Simulation summary

crystal & symmetry & case & functional & remark & result \\
\hline
VSe$_{2}$ & P$\bar{3}$m1 & 2D form, layer number N = 1 & r²SCAN+D3(BJ) & - & mean NN distance 2.472 Å; out-of-plane distance between the outermost atoms 3.116 Å; unit-cell edge length a 3.323 Å \\
ilmenite-type ZnSnO$_{3}$(0001) surface & R$\bar{3}$ & film thickness 18.7 Å & PBEsol+D3(BJ) & - & electron affinity χ 5.0 eV \\
ordered MoS$_{1.5}$Se$_{0.5}$ & P3m1 & neutral S vacancy (VS) (site 2 of 3), relative to the pure elements, supercell of 24 atoms & DFT (LDA) & doubtful: it includes the strain energy of another functional's geometry & formation energy E$_{f}$ 3.5 eV \\
InGaNAs(11$\bar{2}$0) surface & P3m1 & film thickness 5.6 Å & DFT-PBE & - & electron affinity χ 4.6 eV \\
Na$_{3}$I$_{2}$Br(11$\bar{2}$0) surface & P$\bar{6}$m2 & film thickness 8.6 Å & PBE+D3(BJ) & doubtful: it includes the strain energy of another functional's geometry & surface formation energy 0.4 J m⁻² \\
NbWSe$_{4}$ & P$\bar{6}$m2 & neutral interstitial H (H$_\text{i}$), cell size N$_{atoms}$ = 24 & DFT-r2SCAN & - & mean density of states in a window of roughly ±0.4 eV centred on E$_{F}$ 0.287 states/eV per atom \\
In$_{2}$Ga$_{2}$SSe$_{3}$ & Cm & - & PBE+D3(BJ) & - & electron effective mass 0.12 mₑ \\
SrCuNiAs2 & I-4m2 & (100) surface, 4.1 Å film & PET-OMat-S (machine-learned potential) & - & surface formation energy 0.7 J m⁻² \\
MoSSe & P6$_{3}$mc & 2D form, layer number N = 1 & r²SCAN+rVV10 & doubtful & electron affinity χ 3.7 eV \\
Li2TaNbO6 & R-3 & (11-20) surface, 10.4 Å film & HSE06@PBE & doubtful: the cells may differ in a second way, such as a distortion that only some of them made, so their differences needn't come from the stated change & calculated E$_{g}$ 5.1 eV \\
Mg$_{2}$ZnSSe$_{2}$ & I$\bar{4}$m2 & - & DFT-PBE & - & calculated largest energy gap near the Fermi level 2.047 eV; calculated gap between the highest occupied and lowest unoccupied levels 2.047 eV \\
HfSnO$_{4}$ & P2$_{1}$/m & - & HSE06@PBE & - & calculated largest energy gap near the Fermi level 4.518 eV; calculated gap between the highest occupied and lowest unoccupied levels 4.518 eV \\